Simulation summary

We ran G0W0@ωB97X-D3(BJ)//ωB97X-D3(BJ) on gaseous HfCl(NMe2) (name: chloro(dimethylamido)hafnium) (remark: not checked against measurements; the spin-orbit correction may lower a closed shell slightly too much) and found that its vertical ionization energy from occupied level 13 (counted from the HOMO, degenerate levels as one) is 24.0 eV and its vertical ionization energy from occupied level 14 (counted from the HOMO, degenerate levels as one) is 27.7 eV.

We ran G0W0@ωB97X-D3(BJ)//ωB97X-D3(BJ) on gaseous IF2 (name: iodine difluoride) (remark: not checked against measurements) and found that its vertical ionization energy from occupied level 13 (counted from the HOMO, degenerate levels as one) is 24.0 eV and its vertical ionization energy from occupied level 14 (counted from the HOMO, degenerate levels as one) is 35.9 eV.

We ran G0W0@ωB97X-D3(BJ)//ωB97X-D3(BJ) on gaseous NiMe2 (name: dimethylnickel) (remark: not checked against measurements; a ground state's spin is unsure) and found that its vertical ionization energy from occupied level 13 (counted from the HOMO, degenerate levels as one) is 13.5 eV, its vertical ionization energy from occupied level 14 (counted from the HOMO, degenerate levels as one) is 13.6 eV, its vertical ionization energy from occupied level 15 (counted from the HOMO, degenerate levels as one) is 13.6 eV, its vertical ionization energy from occupied level 16 (counted from the HOMO, degenerate levels as one) is 13.6 eV, its vertical ionization energy from occupied level 17 (counted from the HOMO, degenerate levels as one) is 13.7 eV and its vertical ionization energy from occupied level 18 (counted from the HOMO, degenerate levels as one) is 13.8 eV.

We ran G0W0@ωB97X-D3(BJ)//ωB97X-D3(BJ) on gaseous Cp (name: cyclopentadienyl radical) (remark: not checked against measurements) and found that its vertical ionization energy from occupied level 13 (counted from the HOMO, degenerate levels as one) is 26.9 eV.

We ran G0W0@ωB97X-D3(BJ)//ωB97X-D3(BJ) on gaseous Mn(EtCp)(OH) (name: (ethylcyclopentadienyl)(hydroxo)manganese) (remark: not checked against measurements) and found that its vertical ionization energy from occupied level 13 (counted from the HOMO, degenerate levels as one) is 12.2 eV, its vertical ionization energy from occupied level 14 (counted from the HOMO, degenerate levels as one) is 12.3 eV, its vertical ionization energy from occupied level 15 (counted from the HOMO, degenerate levels as one) is 12.4 eV, its vertical ionization energy from occupied level 16 (counted from the HOMO, degenerate levels as one) is 12.8 eV, its vertical ionization energy from occupied level 17 (counted from the HOMO, degenerate levels as one) is 12.8 eV and its vertical ionization energy from occupied level 18 (counted from the HOMO, degenerate levels as one) is 13.4 eV.

When gaseous HfCl3(O2CH) (name: trichloro(formato)hafnium) is calculated with G0W0@ωB97X-D3(BJ)//ωB97X-D3(BJ) (remark: not checked against measurements), the vertical ionization energy from occupied level 13 (counted from the HOMO, degenerate levels as one) is 21.8 eV, the vertical ionization energy from occupied level 14 (counted from the HOMO, degenerate levels as one) is 24.7 eV, the vertical ionization energy from occupied level 15 (counted from the HOMO, degenerate levels as one) is 32.0 eV and the vertical ionization energy from occupied level 16 (counted from the HOMO, degenerate levels as one) is 35.1 eV.

When gaseous HfCl3(NC4H8) (name: trichloro(pyrrolidino)hafnium) is calculated with G0W0@ωB97X-D3(BJ)//ωB97X-D3(BJ) (remark: not checked against measurements), the vertical ionization energy from occupied level 13 (counted from the HOMO, degenerate levels as one) is 15.5 eV, the vertical ionization energy from occupied level 14 (counted from the HOMO, degenerate levels as one) is 16.6 eV, the vertical ionization energy from occupied level 15 (counted from the HOMO, degenerate levels as one) is 17.2 eV, the vertical ionization energy from occupied level 16 (counted from the HOMO, degenerate levels as one) is 19.7 eV, the vertical ionization energy from occupied level 17 (counted from the HOMO, degenerate levels as one) is 19.7 eV and the vertical ionization energy from occupied level 18 (counted from the HOMO, degenerate levels as one) is 24.0 eV.

When gaseous Ir(OAc)3 (name: tris(acetato)iridium) is calculated with G0W0@ωB97X-D3(BJ)//ωB97X-D3(BJ) (remark: not checked against measurements), the vertical ionization energy from occupied level 13 (counted from the HOMO, degenerate levels as one) is 16.2 eV, the vertical ionization energy from occupied level 14 (counted from the HOMO, degenerate levels as one) is 16.5 eV, the vertical ionization energy from occupied level 15 (counted from the HOMO, degenerate levels as one) is 17.0 eV, the vertical ionization energy from occupied level 16 (counted from the HOMO, degenerate levels as one) is 18.6 eV, the vertical ionization energy from occupied level 17 (counted from the HOMO, degenerate levels as one) is 24.4 eV and the vertical ionization energy from occupied level 18 (counted from the HOMO, degenerate levels as one) is 30.4 eV.

We ran G0W0@ωB97X-D3(BJ)//ωB97X-D3(BJ) on gaseous Si(CH2SiMe3)(OMe)3 (name: trimethoxy(trimethylsilylmethyl)silane) and found that its vertical ionization energy from occupied level 13 (counted from the HOMO, degenerate levels as one) is 14.4 eV, its vertical ionization energy from occupied level 14 (counted from the HOMO, degenerate levels as one) is 15.0 eV, its vertical ionization energy from occupied level 15 (counted from the HOMO, degenerate levels as one) is 15.3 eV, its vertical ionization energy from occupied level 16 (counted from the HOMO, degenerate levels as one) is 15.5 eV, its vertical ionization energy from occupied level 17 (counted from the HOMO, degenerate levels as one) is 15.6 eV and its vertical ionization energy from occupied level 18 (counted from the HOMO, degenerate levels as one) is 15.9 eV.

We ran G0W0@ωB97X-D3(BJ)//ωB97X-D3(BJ) on gaseous [TaF5]2 (name: tantalum pentafluoride dimer) (remark: not checked against measurements) and found that its vertical ionization energy from occupied level 13 (counted from the HOMO, degenerate levels as one) is 37.6 eV and its vertical ionization energy from occupied level 14 (counted from the HOMO, degenerate levels as one) is 38.7 eV.

When gaseous Ru(allyl)Br(CO) (name: (allyl)bromo(carbonyl)ruthenium) is calculated with G0W0@ωB97X-D3(BJ)//ωB97X-D3(BJ) (remark: not checked against measurements), the vertical ionization energy from occupied level 13 (counted from the HOMO, degenerate levels as one) is 15.9 eV, the vertical ionization energy from occupied level 14 (counted from the HOMO, degenerate levels as one) is 17.4 eV, the vertical ionization energy from occupied level 15 (counted from the HOMO, degenerate levels as one) is 18.9 eV, the vertical ionization energy from occupied level 16 (counted from the HOMO, degenerate levels as one) is 19.7 eV, the vertical ionization energy from occupied level 17 (counted from the HOMO, degenerate levels as one) is 22.7 eV and the vertical ionization energy from occupied level 18 (counted from the HOMO, degenerate levels as one) is 22.8 eV.

When gaseous Si(NMe2)(OMe) (name: (dimethylamido)(methoxo)silicon) is calculated with G0W0@ωB97X-D3(BJ)//ωB97X-D3(BJ) (remark: not checked against measurements), the vertical ionization energy from occupied level 13 (counted from the HOMO, degenerate levels as one) is 20.7 eV, the vertical ionization energy from occupied level 14 (counted from the HOMO, degenerate levels as one) is 22.4 eV, the vertical ionization energy from occupied level 15 (counted from the HOMO, degenerate levels as one) is 23.0 eV, the vertical ionization energy from occupied level 16 (counted from the HOMO, degenerate levels as one) is 27.8 eV and the vertical ionization energy from occupied level 17 (counted from the HOMO, degenerate levels as one) is 30.9 eV.

We ran G0W0@ωB97X-D3(BJ)//ωB97X-D3(BJ) on gaseous SiH2(SiMe3) (name: dihydrido(trimethylsilyl)silicon) (remark: not checked against measurements) and found that its vertical ionization energy from occupied level 13 (counted from the HOMO, degenerate levels as one) is 23.1 eV.

When gaseous WF3Cl (name: chlorotrifluorotungsten) is calculated with G0W0@ωB97X-D3(BJ)//ωB97X-D3(BJ) (remark: not checked against measurements; a ground state's spin is unsure), the vertical ionization energy from occupied level 13 (counted from the HOMO, degenerate levels as one) is 37.6 eV.

When gaseous Mo(NtBu)2(OH)2 (name: bis(tert-butylimido)dihydroxomolybdenum) is calculated with G0W0@ωB97X-D3(BJ)//ωB97X-D3(BJ) (remark: not checked against measurements), the vertical ionization energy from occupied level 13 (counted from the HOMO, degenerate levels as one) is 15.2 eV, the vertical ionization energy from occupied level 14 (counted from the HOMO, degenerate levels as one) is 15.4 eV, the vertical ionization energy from occupied level 15 (counted from the HOMO, degenerate levels as one) is 15.6 eV, the vertical ionization energy from occupied level 16 (counted from the HOMO, degenerate levels as one) is 16.1 eV, the vertical ionization energy from occupied level 17 (counted from the HOMO, degenerate levels as one) is 17.8 eV and the vertical ionization energy from occupied level 18 (counted from the HOMO, degenerate levels as one) is 22.4 eV.

When gaseous Mo(CO)3(PH3) (name: tricarbonyl(phosphine)molybdenum) is calculated with G0W0@ωB97X-D3(BJ)//ωB97X-D3(BJ) (remark: not checked against measurements), the vertical ionization energy from occupied level 13 (counted from the HOMO, degenerate levels as one) is 21.8 eV and the vertical ionization energy from occupied level 14 (counted from the HOMO, degenerate levels as one) is 33.3 eV.

We ran G0W0@ωB97X-D3(BJ)//ωB97X-D3(BJ) on gaseous RuO3F (name: fluorotrioxoruthenium) (remark: not checked against measurements) and found that its vertical ionization energy from occupied level 13 (counted from the HOMO, degenerate levels as one) is 29.4 eV, its vertical ionization energy from occupied level 14 (counted from the HOMO, degenerate levels as one) is 30.5 eV and its vertical ionization energy from occupied level 15 (counted from the HOMO, degenerate levels as one) is 36.4 eV.

When gaseous TaCl3(NH2) (name: amidotrichlorotantalum) is calculated with G0W0@ωB97X-D3(BJ)//ωB97X-D3(BJ) (remark: not checked against measurements), the vertical ionization energy from occupied level 13 (counted from the HOMO, degenerate levels as one) is 26.9 eV.

We ran G0W0@ωB97X-D3(BJ)//ωB97X-D3(BJ) on gaseous Mo(CO)4(PH3) (name: tetracarbonyl(phosphine)molybdenum) (remark: not checked against measurements) and found that its vertical ionization energy from occupied level 13 (counted from the HOMO, degenerate levels as one) is 18.4 eV, its vertical ionization energy from occupied level 14 (counted from the HOMO, degenerate levels as one) is 18.7 eV, its vertical ionization energy from occupied level 15 (counted from the HOMO, degenerate levels as one) is 21.8 eV, its vertical ionization energy from occupied level 16 (counted from the HOMO, degenerate levels as one) is 33.6 eV and its vertical ionization energy from occupied level 17 (counted from the HOMO, degenerate levels as one) is 34.3 eV.

When gaseous WFCl4 (name: tetrachlorofluorotungsten) is calculated with G0W0@ωB97X-D3(BJ)//ωB97X-D3(BJ) (remark: not checked against measurements), the vertical ionization energy from occupied level 13 (counted from the HOMO, degenerate levels as one) is 16.9 eV, the vertical ionization energy from occupied level 14 (counted from the HOMO, degenerate levels as one) is 17.8 eV, the vertical ionization energy from occupied level 15 (counted from the HOMO, degenerate levels as one) is 24.9 eV, the vertical ionization energy from occupied level 16 (counted from the HOMO, degenerate levels as one) is 25.9 eV and the vertical ionization energy from occupied level 17 (counted from the HOMO, degenerate levels as one) is 37.3 eV.

When gaseous Ni(C2Me2)(CO)2 (name: (2-butyne)dicarbonylnickel) is calculated with G0W0@ωB97X-D3(BJ)//ωB97X-D3(BJ) (remark: not checked against measurements), the vertical ionization energy from occupied level 13 (counted from the HOMO, degenerate levels as one) is 15.8 eV, the vertical ionization energy from occupied level 14 (counted from the HOMO, degenerate levels as one) is 15.9 eV, the vertical ionization energy from occupied level 15 (counted from the HOMO, degenerate levels as one) is 16.3 eV, the vertical ionization energy from occupied level 16 (counted from the HOMO, degenerate levels as one) is 18.9 eV, the vertical ionization energy from occupied level 17 (counted from the HOMO, degenerate levels as one) is 21.9 eV and the vertical ionization energy from occupied level 18 (counted from the HOMO, degenerate levels as one) is 23.7 eV.

We ran G0W0@ωB97X-D3(BJ)//ωB97X-D3(BJ) on gaseous BMe2(OiPr) (name: isopropoxydimethylborane) (remark: not checked against measurements) and found that its vertical ionization energy from occupied level 13 (counted from the HOMO, degenerate levels as one) is 22.0 eV, its vertical ionization energy from occupied level 14 (counted from the HOMO, degenerate levels as one) is 22.7 eV, its vertical ionization energy from occupied level 15 (counted from the HOMO, degenerate levels as one) is 24.9 eV and its vertical ionization energy from occupied level 16 (counted from the HOMO, degenerate levels as one) is 31.4 eV.

When gaseous GeMe2Cl (name: chlorodimethylgermanium) is calculated with G0W0@ωB97X-D3(BJ)//ωB97X-D3(BJ) (remark: not checked against measurements), the vertical ionization energy from occupied level 13 (counted from the HOMO, degenerate levels as one) is 22.6 eV, the vertical ionization energy from occupied level 14 (counted from the HOMO, degenerate levels as one) is 23.0 eV and the vertical ionization energy from occupied level 15 (counted from the HOMO, degenerate levels as one) is 24.5 eV.

When gaseous Co(MeCp)(C4H6) (name: (butadiene)(methylcyclopentadienyl)cobalt) is calculated with G0W0@ωB97X-D3(BJ)//ωB97X-D3(BJ) (remark: not checked against measurements), the vertical ionization energy from occupied level 13 (counted from the HOMO, degenerate levels as one) is 13.8 eV, the vertical ionization energy from occupied level 14 (counted from the HOMO, degenerate levels as one) is 14.7 eV, the vertical ionization energy from occupied level 15 (counted from the HOMO, degenerate levels as one) is 16.5 eV, the vertical ionization energy from occupied level 16 (counted from the HOMO, degenerate levels as one) is 16.8 eV, the vertical ionization energy from occupied level 17 (counted from the HOMO, degenerate levels as one) is 17.5 eV and the vertical ionization energy from occupied level 18 (counted from the HOMO, degenerate levels as one) is 18.0 eV.

We ran G0W0@ωB97X-D3(BJ)//ωB97X-D3(BJ) on gaseous SiCl2(NHtBu) (name: (tert-butylamido)dichlorosilicon) (remark: not checked against measurements) and found that its vertical ionization energy from occupied level 13 (counted from the HOMO, degenerate levels as one) is 13.9 eV, its vertical ionization energy from occupied level 14 (counted from the HOMO, degenerate levels as one) is 14.3 eV, its vertical ionization energy from occupied level 15 (counted from the HOMO, degenerate levels as one) is 14.8 eV, its vertical ionization energy from occupied level 16 (counted from the HOMO, degenerate levels as one) is 15.6 eV, its vertical ionization energy from occupied level 17 (counted from the HOMO, degenerate levels as one) is 16.5 eV and its vertical ionization energy from occupied level 18 (counted from the HOMO, degenerate levels as one) is 17.6 eV.

When gaseous Fe(acac)2 (name: bis(acetylacetonato)iron) is calculated with G0W0@ωB97X-D3(BJ)//ωB97X-D3(BJ) (remark: not checked against measurements), the vertical ionization energy from occupied level 13 (counted from the HOMO, degenerate levels as one) is 12.2 eV, the vertical ionization energy from occupied level 14 (counted from the HOMO, degenerate levels as one) is 12.5 eV, the vertical ionization energy from occupied level 15 (counted from the HOMO, degenerate levels as one) is 12.6 eV, the vertical ionization energy from occupied level 16 (counted from the HOMO, degenerate levels as one) is 12.7 eV, the vertical ionization energy from occupied level 17 (counted from the HOMO, degenerate levels as one) is 13.1 eV and the vertical ionization energy from occupied level 18 (counted from the HOMO, degenerate levels as one) is 13.6 eV.

We ran G0W0@ωB97X-D3(BJ)//ωB97X-D3(BJ) on gaseous RhCp(CO) (name: carbonyl(cyclopentadienyl)rhodium) (remark: not checked against measurements; a ground state's spin is unsure) and found that its vertical ionization energy from occupied level 13 (counted from the HOMO, degenerate levels as one) is 18.3 eV, its vertical ionization energy from occupied level 14 (counted from the HOMO, degenerate levels as one) is 22.8 eV, its vertical ionization energy from occupied level 15 (counted from the HOMO, degenerate levels as one) is 27.1 eV and its vertical ionization energy from occupied level 16 (counted from the HOMO, degenerate levels as one) is 33.8 eV.

We ran G0W0@ωB97X-D3(BJ)//ωB97X-D3(BJ) on gaseous Hf(NMe2)4 (name: tetrakis(dimethylamido)hafnium (TDMAH)) (remark: not checked against measurements) and found that its vertical ionization energy from occupied level 13 (counted from the HOMO, degenerate levels as one) is 22.6 eV, its vertical ionization energy from occupied level 14 (counted from the HOMO, degenerate levels as one) is 26.8 eV and its vertical ionization energy from occupied level 15 (counted from the HOMO, degenerate levels as one) is 39.1 eV.

We ran G0W0@ωB97X-D3(BJ)//ωB97X-D3(BJ) on gaseous NiHCl (name: chlorohydridonickel) (remark: not checked against measurements) and found that its vertical ionization energy from occupied level 13 (counted from the HOMO, degenerate levels as one) is 15.5 eV, its vertical ionization energy from occupied level 14 (counted from the HOMO, degenerate levels as one) is 15.9 eV and its vertical ionization energy from occupied level 15 (counted from the HOMO, degenerate levels as one) is 24.3 eV.